Computed values

intermetallic La5Pb3 [No. 193] by r²SCAN+rVV10 -> cell volume per atom 35 Å3/atom
intermetallic Nb2RhGa3 [No. 194] by r²SCAN -> particle elongation (Gibbs–Wulff construction) 1.27, equilibrium morphology flatness 1, percentage area of the main crystallographic form in the equilibrium habit 34 %, mean surface energy of the equilibrium morphology 1.91 J m-2, nanoparticle formation energy (size 5 nm) -0.307 eV/atom, sphericity of the equilibrium crystal shape 0.96
RhRuS4 [P21/c] by r²SCAN -> cell volume per atom 15 Å3/atom
potassium samarium telluride (KSmTe2) [No. 166] by r²SCAN+rVV10 (remark: 4f moments left out) -> net magnetization 0.0 Bohr magnetons per atom